DFT results

amorphous indium-gallium oxide (2:1 In:Ga), O atom (bonded to 2 In and 2 Ga; to 3 In and 2 Ga without the defect; 3.50 Å from the defect) at an O vacancy holding one H (charge +1; as H on metal; the missing O was bonded to 2 In and 2 Ga; nearest metals Ga at 1.8 Å, Ga at 2.6 Å, In at 2.7 Å, Ga at 3.5 Å and Ga at 3.5 Å) by HSE06 on r2SCAN geometries (remark: such values missed their lab check; a learned potential made the glass; includes a lasting rearrangement of the glass) => C_Q(¹⁷O) -3.91 MHz
amorphous indium-gallium oxide (1:2 In:Ga), O atom (bonded to 1 In and 2 Ga; 2.79 Å from the defect) at interstitial H (charge -1; as a hydroxyl; nearest metals Ga at 2.3 Å, Ga at 2.4 Å, Ga at 2.6 Å, Ga at 3.0 Å and In at 3.3 Å) by r²SCAN (remark: such values missed their lab check; a learned potential made the glass; metals trap two of the electrons, and in HSE06 such forms are almost never as stable as charge +1) => C_Q(¹⁷O) 4.47 MHz, asymmetry η_Q of the quadrupole coupling tensor 0.69
amorphous multicomponent oxide with In, Ga and Zn cations in a mole ratio of 2:3:1, O atom (bonded to 1 In and 2 Ga at 1.86 to 2.30 Å), non-defective cell, melt-quench realization 5 by LAK on r2SCAN geometries (remark: such values missed their lab check; a learned potential made the glass) => C_Q(¹⁷O) 5.45 MHz
amorphous indium-gallium oxide (1:5 In:Ga), O atom (bonded to 3 Ga at 1.81 to 1.94 Å) (the lower in coupling of 2 such), non-defective cell, melt-quench realization 3 by r2SCAN with semicore states (remark: such values missed their lab check; a learned potential made the glass) => C_Q(¹⁷O) 4.21 MHz
amorphous multicomponent oxide with In, Ga and Zn cations in a mole ratio of 1:2:1, O atom (bonded to 1 In, 2 Ga and 1 Zn; 3.58 Å from the defect) at interstitial H (charge -1; as H on metal; nearest metals Ga at 1.6 Å, In at 2.1 Å, Zn at 2.9 Å, Zn at 3.4 Å and Zn at 3.4 Å) by r²SCAN (remark: such values missed their lab check; a learned potential made the glass; usually not the lowest form at this charge; includes a lasting rearrangement of the glass) => C_Q(¹⁷O) 4.03 MHz, asymmetry η_Q of the quadrupole coupling tensor 0.61
amorphous gallium-zinc oxide (1:1 Ga:Zn), O atom (bonded to 1 Ga and 2 Zn at 1.85 to 1.93 Å), non-defective cell, melt-quench realization 3 by r2SCAN with semicore states (remark: such values missed their lab check; a learned potential made the glass) => C_Q(¹⁷O) 4.86 MHz
amorphous In₂O₃ (a-In₂O₃), O atom (bonded to 3 In; 3.58 Å from the defect) at an O vacancy with one H 2.8 Å away (charge -1; as H on metal; the missing O was bonded to 4 In; the metals nearest to the vacant site are In at 1.8 Å, In at 2.1 Å, In at 2.1 Å, In at 2.6 Å and In at 3.7 Å) by HSE06 on r2SCAN geometries (remark: such values missed their lab check; a learned potential made the glass; it may ionize in a larger cell; metals trap two of the electrons, and in HSE06 such forms are almost never as stable as charge +1) => C_Q(¹⁷O) 6.03 MHz
amorphous multicomponent oxide with In, Ga and Zn cations in a mole ratio of 1:4:1, O atom (bonded to 3 Ga; 2.94 Å from the defect) at an O vacancy holding two H (charge 0; as two H on metals; the missing O was bonded to 2 Ga and 1 Zn; nearest metals Ga at 1.8 Å, Ga at 2.4 Å, Zn at 2.6 Å, Ga at 3.0 Å and Ga at 3.6 Å) by r²SCAN (remark: such values missed their lab check; a learned potential made the glass; includes a lasting rearrangement of the glass) => C_Q(¹⁷O) 4.82 MHz, asymmetry η_Q of the quadrupole coupling tensor 0.48
amorphous Ga₂O₃ (a-Ga₂O₃), O atom (bonded to 4 Ga; 3.82 Å from the defect) at interstitial H (charge +1; as a hydroxyl; nearest metals Ga at 2.4 Å, Ga at 2.5 Å, Ga at 2.8 Å, Ga at 3.0 Å and Ga at 3.1 Å) by HSE06 on r2SCAN geometries (remark: such values missed their lab check; a learned potential made the glass; includes a lasting rearrangement of the glass) => C_Q(¹⁷O) -3.75 MHz
amorphous gallium-zinc oxide (5:1 Ga:Zn), O atom (bonded to 3 Ga; 2.64 Å from the defect) at an O vacancy (charge +2; the missing O was bonded to 3 Ga; nearest metals Ga at 1.8 Å, Ga at 1.9 Å, Ga at 2.6 Å, Ga at 3.2 Å and Ga at 3.3 Å) by LAK on r2SCAN geometries (remark: such values missed their lab check; a learned potential made the glass; includes a lasting rearrangement of the glass) => C_Q(¹⁷O) 5.36 MHz
amorphous indium-gallium oxide (1:1 In:Ga), O atom (bonded to 3 In at 2.07 to 2.19 Å), non-defective cell, melt-quench realization 5 by r2SCAN with semicore states (remark: such values missed their lab check; a learned potential made the glass) => C_Q(¹⁷O) 5.70 MHz
amorphous indium-zinc oxide (5:1 In:Zn), O atom (bonded to 4 In; 3.35 Å from the defect) at an O vacancy (charge +2; the missing O was bonded to 3 In; nearest metals In at 2.5 Å, In at 2.6 Å, In at 2.6 Å, In at 3.4 Å and In at 3.4 Å) by HSE06 on r2SCAN geometries (remark: such values missed their lab check; a learned potential made the glass) => C_Q(¹⁷O) -2.98 MHz